First-principles data

r2SCAN+rVV10 predicts that an inhibitor layer of pinacolborane (bound by HBpin + H* → BC6H12O2* + H2) on a-HfO2 with a surface OH coverage of 6.7 per nm² (1.19 nm² surface unit cell, packing density 0.8 molecules/nm²) (remark: one patch of a glass that a learned potential made; sensitive to the site) has an average B-O distance in the surface bonds of 1.33 Å, a mean Bader charge summed over the atoms of a molecule's largest adsorbed fragment of 0.80 e and a μ_cell(inhibited) − μ_cell(uninhibited), positive for the positive end outward of 0.09 e Å.